compound; symmetry; case; theory; remark; result
AgSO4; I-4, #82; -; AM05; doubtful: a missing or small moment may come from starting with too little spin, or none; density of states within about 0.2 eV of the Fermi level 0.604 states/eV per atom
FeAg2ZnO4; P2/m, #10; moments aligned in the same direction; HSE06; -; net magnetic moment 0.25 μB/atom
MgSnS2; P4/nmm, #129; -; SOGGA; -; "reflectance at 589 nm 33.96 %; refractive index at 589 nm 3.447; refractive index at 193 nm 1.871; extinction coefficient at 193 nm 2.183"
Co5Al; P4/mmm; -; r2SCAN; doubtful: the cell is unstable against strain in DFT; "elastic constant C44 155.3 GPa; Poisson's ratio (Hill average) 0.268; longitudinal speed of sound in a polycrystal 6.400 km/s; transverse speed of sound in a polycrystal 3.603 km/s; elastic Debye temperature 533.3 K"
Au4CuBi4; I-42m, #121; -; MACE-MPA-0 (machine-learned potential); -; "elastic constant C44 3.74 GPa; Poisson's ratio (Hill average) 0.430; longitudinal speed of sound in a polycrystal 2.543 km/s; transverse speed of sound in a polycrystal 0.893 km/s; elastic Debye temperature 103.4 K"
CaY2ZrO6; R3, #146; -; PBEsol; -; formation energy -3.52 eV/atom
C3IN; P21/m, #11; -; vdW-DF-C09; doubtful: it relaxed to a cell whose proportions differ from the given one's by over 8%; mean electron effective mass 0.65 m_e
Cd3Sn3Se4Te2; C2/m; -; r2SCAN; -; mean distance from the Cd site to its 6 nearest neighbours 2.993 Å